rhombohedral Hf₈CN₄ in No. 166 by DFT-r2SCAN → second-order elastic constant C11 383 GPa, second-order elastic constant C12 121 GPa, second-order elastic constant C13 119 GPa, second-order elastic constant C33 363 GPa, second-order elastic constant C44 77.1 GPa, second-order elastic constant C14 14.9 GPa
monoclinic Ba₃GaAs in No. 12 by r²SCAN+rVV10 (remark: elastically unstable) → second-order elastic constant C44 13.0 GPa, second-order elastic constant C55 13.4 GPa, second-order elastic constant C66 1.9 GPa, second-order elastic constant C15 -7.3 GPa, second-order elastic constant C25 -1.9 GPa, second-order elastic constant C35 -2.3 GPa
monoclinic CuCoTe₄ in No. 12 by DFT-r2SCAN → second-order elastic constant C44 22.7 GPa, second-order elastic constant C55 30.2 GPa, second-order elastic constant C66 27.9 GPa, second-order elastic constant C15 1.4 GPa, second-order elastic constant C25 1.0 GPa, second-order elastic constant C35 -11.9 GPa
cubic La₄Re₆O₁₉ in No. 197 by DFT-r2SCAN → second-order elastic constant C11 269 GPa, second-order elastic constant C12 65.6 GPa, second-order elastic constant C44 49.6 GPa
C6H8AuCl5N4 in C2/c by r²SCAN+rVV10 → second-order elastic constant C11 18.5 GPa, second-order elastic constant C12 11.9 GPa, second-order elastic constant C13 13.5 GPa, second-order elastic constant C22 47.5 GPa, second-order elastic constant C23 27.5 GPa, second-order elastic constant C33 49.2 GPa
orthorhombic NbCoP in No. 62 by DFT-r2SCAN → second-order elastic constant C11 409 GPa, second-order elastic constant C12 183 GPa, second-order elastic constant C13 149 GPa, second-order elastic constant C22 385 GPa, second-order elastic constant C23 183 GPa, second-order elastic constant C33 398 GPa
SrHf15O31 in P1 by DFT-r2SCAN → second-order elastic constant C45 13.3 GPa, second-order elastic constant C46 1.6 GPa, second-order elastic constant C56 9.6 GPa
pentahydrite (MgSO₄·5H₂O) by r²SCAN+rVV10 → second-order elastic constant C11 50.5 GPa, second-order elastic constant C12 25.7 GPa, second-order elastic constant C13 17.9 GPa, second-order elastic constant C22 67.3 GPa, second-order elastic constant C23 19.4 GPa, second-order elastic constant C33 50.3 GPa
Sc8Ni2Zn in C2/m by DFT-r2SCAN → second-order elastic constant C44 38.6 GPa, second-order elastic constant C55 26.9 GPa, second-order elastic constant C66 19.7 GPa, second-order elastic constant C15 -3.5 GPa, second-order elastic constant C25 4.9 GPa, second-order elastic constant C35 -0.8 GPa
MnPtCl6 in C2 by r²SCAN+U+rVV10 → second-order elastic constant C46 -0.5 GPa
monoclinic La₄IrAu₂ in No. 12 by DFT-r2SCAN → second-order elastic constant C44 13.8 GPa, second-order elastic constant C55 10.5 GPa, second-order elastic constant C66 24.8 GPa, second-order elastic constant C15 6.3 GPa, second-order elastic constant C25 1.4 GPa, second-order elastic constant C35 3.8 GPa
monoclinic Sc₂Co₂Si₂C in No. 12 by DFT-r2SCAN → second-order elastic constant C44 118 GPa, second-order elastic constant C55 84.2 GPa, second-order elastic constant C66 82.7 GPa, second-order elastic constant C15 19.2 GPa, second-order elastic constant C25 9.2 GPa, second-order elastic constant C35 -0.6 GPa
Mn3GeC in I4/mcm by DFT-r2SCAN → second-order elastic constant C11 340 GPa, second-order elastic constant C12 70.3 GPa, second-order elastic constant C13 38.3 GPa, second-order elastic constant C33 315 GPa, second-order elastic constant C44 67.5 GPa, second-order elastic constant C66 71.9 GPa
monoclinic Y₂RhGa in No. 11 by DFT-r2SCAN → second-order elastic constant C46 1.2 GPa
orthorhombic Zr₃Ni₄Si₄ in No. 71 by DFT-r2SCAN → second-order elastic constant C11 323 GPa, second-order elastic constant C12 122 GPa, second-order elastic constant C13 105 GPa, second-order elastic constant C22 310 GPa, second-order elastic constant C23 92.7 GPa, second-order elastic constant C33 355 GPa
YBiFe6(BO3)8 in P2 by r²SCAN+U → second-order elastic constant C46 -26.7 GPa
cubic CuCo₅Te₈ in No. 216 by DFT-r2SCAN → second-order elastic constant C11 121 GPa, second-order elastic constant C12 48.8 GPa, second-order elastic constant C44 35.5 GPa
Cs2O2 in Immm by r²SCAN+rVV10 → second-order elastic constant C44 0.8 GPa, second-order elastic constant C55 4.7 GPa, second-order elastic constant C66 10.0 GPa
hexagonal MgTi₄InN₂ in No. 187 by DFT-r2SCAN → second-order elastic constant C11 250 GPa, second-order elastic constant C12 49.3 GPa, second-order elastic constant C13 72.9 GPa, second-order elastic constant C33 235 GPa, second-order elastic constant C44 81.3 GPa
triclinic BaCu(CO₃)₂ in No. 2 by DFT-r2SCAN → second-order elastic constant C44 12.8 GPa, second-order elastic constant C55 29.7 GPa, second-order elastic constant C66 28.5 GPa, second-order elastic constant C14 12.4 GPa, second-order elastic constant C15 -2.7 GPa, second-order elastic constant C16 -14.9 GPa
K2Mo3O10 in C2/c by DFT-r2SCAN → second-order elastic constant C44 9.3 GPa, second-order elastic constant C55 23.0 GPa, second-order elastic constant C66 7.3 GPa, second-order elastic constant C15 -4.0 GPa, second-order elastic constant C25 -2.7 GPa, second-order elastic constant C35 -5.5 GPa
alpha-LiUO2(PO4) in P-1 by DFT-r2SCAN → second-order elastic constant C45 2.8 GPa, second-order elastic constant C46 -3.8 GPa, second-order elastic constant C56 -1.9 GPa
Ca2Mn2O7 in P-1 by r²SCAN+U → second-order elastic constant C44 26.7 GPa, second-order elastic constant C55 50.0 GPa, second-order elastic constant C66 39.6 GPa, second-order elastic constant C14 -4.0 GPa, second-order elastic constant C15 -21.2 GPa, second-order elastic constant C16 -26.4 GPa
orthorhombic Nb₃NiC in No. 63 by DFT-r2SCAN → second-order elastic constant C11 342 GPa, second-order elastic constant C12 193 GPa, second-order elastic constant C13 162 GPa, second-order elastic constant C22 302 GPa, second-order elastic constant C23 137 GPa, second-order elastic constant C33 409 GPa
orthorhombic Y₄Ni₃Si in No. 25 by DFT-r2SCAN → second-order elastic constant C11 110 GPa, second-order elastic constant C12 65.0 GPa, second-order elastic constant C13 66.8 GPa, second-order elastic constant C22 117 GPa, second-order elastic constant C23 71.0 GPa, second-order elastic constant C33 93.4 GPa
orthorhombic ZnNiPdO₄ in No. 74 by r²SCAN+U → second-order elastic constant C44 78.5 GPa, second-order elastic constant C55 66.1 GPa, second-order elastic constant C66 45.8 GPa
rhombohedral FeV₃(PO₄)₆ in No. 146 by r²SCAN+U → second-order elastic constant C15 0.3 GPa
rhombohedral Ba₂MgRh in No. 160 by r²SCAN+rVV10 → second-order elastic constant C11 31.7 GPa, second-order elastic constant C12 31.7 GPa, second-order elastic constant C13 5.4 GPa, second-order elastic constant C33 18.3 GPa, second-order elastic constant C44 2.8 GPa, second-order elastic constant C14 0.1 GPa
orthorhombic La₆RuZn₅ in No. 71 by DFT-r2SCAN → second-order elastic constant C44 25.9 GPa, second-order elastic constant C55 13.3 GPa, second-order elastic constant C66 24.3 GPa
orthorhombic La₃YSb₂ in No. 71 by r²SCAN+rVV10 → second-order elastic constant C11 80.1 GPa, second-order elastic constant C12 42.8 GPa, second-order elastic constant C13 30.5 GPa, second-order elastic constant C22 87.8 GPa, second-order elastic constant C23 44.5 GPa, second-order elastic constant C33 110 GPa
trigonal BaSn(AsO₄)₂ in No. 147 by DFT-r2SCAN → second-order elastic constant C11 96.0 GPa, second-order elastic constant C12 19.9 GPa, second-order elastic constant C13 31.7 GPa, second-order elastic constant C33 68.6 GPa, second-order elastic constant C44 34.6 GPa, second-order elastic constant C14 4.3 GPa
monoclinic Sr₂Zr₃O₈ in No. 12 by DFT-r2SCAN → second-order elastic constant C44 59.5 GPa, second-order elastic constant C55 55.4 GPa, second-order elastic constant C66 28.4 GPa, second-order elastic constant C15 -6.0 GPa, second-order elastic constant C25 -4.7 GPa, second-order elastic constant C35 -25.1 GPa